[rev-vdW-DF2] reaction 2 Co(Me-amd)2(g) + 11 AlH3(N(CH3)3)(g) → Co2Al9(s) + 2 AlH2(Me-amd)(g) + 11 N(CH3)3(g) + 2 CH3CN(g) + 2 HCN(g) + 31/2 H2(g) + 2 CH4(g), Me-amd: N,N'-dimethylacetamidinate (remark: this method missed its lab check, putting depositions too far uphill): ΔE_rxn (electronic) = -3.31 eV, ΔG at 200 °C with each gas at 1 bar = -17.38 eV, ΔG at 300 °C with each gas at 1 bar = -20.02 eV, ΔG at 400 °C with each gas at 1 bar = -22.68 eV
[DFT (r2SCAN)] an O vacancy near the interface of amorphous Al2O3 on amorphous InGaZnO4, 1.4 Å into the amorphous Al2O3 from interface 2, total charge +2, reaction: H in the O vacancy + H on a nearby anion → the vacancy + H2 (remark: one path at one site in one model; the start differs between HSE06 and r2SCAN; the end differs between HSE06 and r2SCAN; not checked against measurements): reaction energy = 0.45 eV
[optB88-vdW//rev-vdW-DF2] splitting of CHCHCH* into C2H2* and CH* on the TaSi2(10-12) surface with silicon as the outermost layer (remark: not checked against measurements): reaction energy for separately adsorbed reactants and products = 0.21 eV
[LAK] HfRhSn [P-62c], r2SCAN structure: mean Fermi velocity vF = 2.81 ×10⁵ m/s
[DFT (r2SCAN)] cubic Y2O3 [Ia-3], interstitial O next to interstitial O, charge 0, atom: Y with 8 O at 2.22 to 2.46 Å, 2.2 Å from the defect: ground-state Bader charge of Y = 2.21 e, change in Y Bader charge relative to the perfect crystal = 0.01 e
[optB88-vdW//rev-vdW-DF2] dissociation of adsorbed SiHCH2CHCH2 into SiCH2CHCH2* and H* on Si-terminated CoSi2(111) (remark: not checked against measurements): reaction energy for separately adsorbed reactants and products = -0.08 eV
[transition-state theory on r²SCAN+rVV10] porous organosilica glass (SiCOH) with Me/Si = 2/3 (simulation cell: Si27C18O45H54), one HF molecule, at one cell's bottleneck, centred 2.26 Å from the nearest atom of the undisturbed glass, closest contact H to H 2.10 Å (remark: not checked against measurements; the glass is a bond-switching model; one of the path's saddles is unconfirmed, so the barrier may be too low; a lower path may be missing; uncertain by an order of magnitude or more; a real film may be far more permeable): cell-specific log10 permeability (mol/(m s Pa), dilute gas, T = 200 °C) = -10.9, cell-specific log10 permeability (mol/(m s Pa), dilute gas, T = 400 °C) = -11.6
[hybrid DFT (HSE06)] 4H-silicon carbide [P6_3mc], Mn_Si, 4H polytype, charge +1, spin 1, on the hexagonal site of Si, about C3v symmetry, nucleus: Si with 4 C at 1.88 to 1.90 Å, 3.1 Å from the atom with the most spin, mean of 9 alike (remark: may be spin-contaminated): local spin population from Voronoi analysis = 0.009 electrons, s-orbital spin population in the atom's PAW sphere = 0.003 electrons, p-orbital spin population in the atom's PAW sphere = 0.006 electrons, d-orbital spin population in the atom's PAW sphere = -0.002 electrons